Computed values

## Ca3Ir4Si4 [I-42m], Cu dopant on an Ir site, 1 in every 12 substituted
r²SCAN results
substitution energy: 1.36 eV

## α-sodium monouranate, Mg dopant on a Na site, 1 in every 8 substituted
PBEsol results
lattice constant a: 5.572 Å
lattice constant b: 9.843 Å
lattice constant c: 3.477 Å
mean distance from the doped site to its 7 nearest neighbours: 2.318 Å
change in volume per atom: -1.612 %

## Hf3S3Se2Te [Cm], sheet, 1 layer
r²SCAN+D3(BJ) results
ionization energy: 5.30 eV

## AgMnSe2 [P-3m1], neutral Se vacancy, supercell size: 36 atoms
r²SCAN results
density of states within about 0.4 eV of the Fermi level: 0.368 states/eV per atom
spin polarisation near the Fermi level: 77.63 %
net spin moment of the cell: 36.48 μB
largest spin moment on one atom: 4.272 μB

## CaGa2GePd [I4mm], (100) facet, 8.2 Å slab
r²SCAN results
mean distance to the nearest neighbour: 2.632 Å
distance between the film's outermost nuclei: 6.410 Å
shortest distance between two atoms: 2.505 Å

## Sr2Au2PAs [P-6m2], (11-20) surface, 4.4 Å film
r²SCAN results
mean distance to the nearest neighbour: 2.639 Å
distance between the film's outermost nuclei: 2.501 Å
shortest distance between two atoms: 2.405 Å

## LaIr2Ge2 [P4/nmm], (100) surface, 8.5 Å film
optB88-vdW results
work function: 4.18 eV

## CaCo2P2, thin film exposing the (100) face, thickness ≈ 8 Å, indices referred to the ordered cell, Ba substituted for the outermost Ca
r²SCAN results
work function: 2.85 eV